DFT results

## glassy SiO₂-K₂O-B₂O₃-Na₂O (molar ratio 66.7:20:9.3:4)
r2SCAN with HSE06's shift results
remark: a learned potential made the glass
calculated Tauc gap energy ET: 5.92 eV
optical constant n at 633 nm: 1.469

## amorphous H45Si23C20N12 at 2.368 g/cm³
DFT (r2SCAN) results
remark: a learned potential made the glass
static k value: 7.48

## glassy SiO₂-Y₂O₃-Al₂O₃ (molar ratio 58.2:21.3:20.6)
a learned potential results
mass density: 3.397 g/cm^3
number density of atoms: 75.49 atoms/nm³
average cation coordination number: 4.876

## glassy TiO₂-Ta₂O₅-ZrO₂ (molar ratio 58.8:17.6:23.5)
r2SCAN with HSE06's shift results
remark: a learned potential made the glass
calculated Tauc gap energy ET: 4.22 eV
optical constant n at 633 nm: 2.269

## glassy La₂O₃-TiO₂-Ta₂O₅-HfO₂ (molar ratio 29.7:42:15.2:13)
r2SCAN with HSE06's shift results
remark: a learned potential made the glass
calculated Tauc gap energy ET: 4.51 eV
optical constant n at 633 nm: 2.129

## amorphous Ta50Ti30Nb20 oxide
r2SCAN with HSE06's shift results
remark: a learned potential made the glass
calculated Tauc gap energy ET: 4.34 eV
optical constant n at 633 nm: 2.153

## glassy BaO-doped GeO₂ (10 mol% BaO)
r2SCAN+rVV10 results
remark: a learned potential made the glass
mass density: 3.981 g/cm^3
modulus of elasticity: 46.9 GPa
average cation coordination number: 4.49
mean bond length ⟨d⟩: 1.951 angstrom
energy of formation ΔEf: -1.86 eV atom⁻¹

## glassy S₄₅Ge₃₀Te₂₀Se₅
DFT (r2SCAN) results
remark: a learned potential made the glass
static k value: 9.05

## amorphous Ge22Te28S25Se25
r2SCAN with HSE06's shift results
remark: a learned potential made the glass; this method failed a lab check: Tauc gap, between like materials
calculated Tauc gap energy ET: 1.24 eV

## glassy Hf₀.₆₅Al₀.₃₅O₀.₇₃N₀.₇₃
r2SCAN+rVV10 results
remark: a learned potential made the glass
mass density: 8.224 g/cm^3
modulus of elasticity: 176 GPa
average cation coordination number: 5.32
mean bond length ⟨d⟩: 2.055 angstrom
energy of formation ΔEf: -2.53 eV atom⁻¹

## glassy ZnO-GeO₂-SnO₂-Al₂O₃ (molar ratio 57.4:28.7:11.3:2.6)
DFT (r2SCAN) results
remark: a learned potential made the glass
static k value: 12.5

## glassy Te₄₃S₃₈Ge₁₉
r2SCAN+rVV10 results
remark: a learned potential made the glass
mass density: 4.281 g/cm^3
modulus of elasticity: 19.3 GPa
mean number of nearest neighbours: 2.46
mean bond length ⟨d⟩: 2.458 angstrom
energy of formation ΔEf: -0.0975 eV atom⁻¹